At the DFT-r2SCAN level, the neutral H_i defect in tetragonal La8GeSe7 (I4/mmm, tetragonal) (calculated in a cell of 32 atoms) shows a maximum atomic displacement in the host lattice of 0.183 Å.
At the DFT-PBEsol level, the neutral V_Nb defect in rhombohedral Cr2NbHf2C5 (R3m, rhombohedral) (calculated in a cell of 40 atoms) shows a N(E) within ~0.4 eV of E_F of 0.444 states/eV per atom, a spin polarization ratio near the Fermi energy of 24.44 % and a maximum local spin moment of 0.978 Bohr magnetons.
At the DFT-PBEsol level, TiRh2 (Pnma) shows a cell volume per atom of 14.0 Å3/atom.
At the DFT-PBEsol level, the neutral H_i defect in triclinic BiSrBS4 (P-1, triclinic) (relative to the pure elements, supercell of 28 atoms) shows an energy of formation of 0.95 eV.
According to sX-LDA, the (100) surface of SrCaTe4 (P4/nbm) (3.4 Å film) has a computed direct band gap of 1.120 eV.
At the r2SCAN+rVV10 level, a neutral Br interstitial in RuBr3 (P63/mcm) (24-atom cell) shows a N(E) within ~0.4 eV of E_F of 0.571 states/eV per atom.
At the DFT-r2SCAN level, orthorhombic CoSc2As (Amm2, orthorhombic) shows a Debye temperature from elastic constants of 422.5 K.
At the GW (G0W0 from r2SCAN) level, the Y_Ca defect in monoclinic VMgCaO4F (C2/c, monoclinic) (1 out of 4) shows a computed widest gap in the density of states around E_F of 3.809 eV and a computed HOMO-LUMO gap of 2.827 eV.
At the DFT-HSE06 level, Hf substituting for Zr (next to 1 B and 5 N) in Zr5BN4 (I4/m) (1 in 15) shows a N(E) within ~0.4 eV of E_F of 0.224 states/eV per atom.
According to revTPSS, monoclinic PdZrSrTe3 (P21/m, monoclinic) (remark: doubtful: it includes the strain energy of another functional's geometry) has a ΔH_f of -1.12 eV/atom.
According to DFT-r2SCAN, rhombohedral Ru6WMoGe8 (R3, rhombohedral) has a cell volume per atom of 14.6 Å3/atom.
According to DFT-HSE06, a (110)-oriented surface of tetragonal In4AgLa5 (P4/mmm, tetragonal) (10.4 Å slab) has an electron work function of 2.87 eV.
According to DFT-HSE06, triclinic In4SiGeS10 (P1, triclinic) has a ΔH_f of -0.53 eV/atom.
According to PBEsol+DMFT, the Ni_Co defect (site 3 of 3) in rhombohedral Al4Co3 (R3m, rhombohedral) (16.7% Ni doping) has a maximum PM-phase persistent d-shell moment of 0.720 Bohr magnetons and a maximum equal-time d-shell moment of 1.557 Bohr magnetons.
According to r2SCAN+SOC, Bi substituting for Sn in PtPd9Sn2 (P4/mmm) (1 in 4) has a N(E) within ~0.4 eV of E_F of 0.825 states/eV per atom.
According to rVV10, tetragonal PbSnPd4Sc4 (P4/m, tetragonal) (remark: doubtful: it includes the strain energy of another functional's geometry) has a ΔH_f of -0.78 eV/atom.
According to DFT-r2SCAN, RbCdSbBr3Cl3 (P1) (remark: doubtful) has a directional harmonic mean hole mass ⟨1/m_h*⟩⁻¹ of 3.697 m₀.
According to r2SCAN+D3(BJ), the Sb_S defect (site 2 of 7) in monoclinic W3TaS7Se (Cm, monoclinic) (1 out of 14) has a N(E) within ~0.4 eV of E_F of 0.385 states/eV per atom.
At the DFT (LDA) level, the P_Ge defect in rhombohedral GeAs2Te4 (R-3m, rhombohedral) (1 out of 4) (remark: doubtful: it includes the strain energy of another functional's geometry) shows a substitutional energy of 1.22 eV.
At the DFT-PBEsol level, the Rb_Cs defect in monoclinic PbCsAs (Cm, monoclinic) (1 out of 12) shows a computed widest gap in the density of states around E_F of 0.579 eV and a computed HOMO-LUMO gap of 0.579 eV.
According to mBEEF, the neutral B_i defect in tetragonal RhRuSr2Si2 (P-4m2, tetragonal) (calculated in a cell of 24 atoms) has a N(E) within ~0.4 eV of E_F of 0.405 states/eV per atom.
At the DFT-PBEsol level, tetragonal CeTeCl (P4/nmm, tetragonal) shows a cell volume per atom of 26.3 Å3/atom.
According to mBEEF, hexagonal InLaSr (P63/mmc, hexagonal) (remark: doubtful: it includes the strain energy of another functional's geometry) has a ΔH_f of -0.46 eV/atom.
At the HISS level, a sheet of V2CdBr6 shows a computed widest gap in the density of states around E_F of 4.507 eV, a computed HOMO-LUMO gap of 4.507 eV and a maximum local spin moment of 2.750 Bohr magnetons.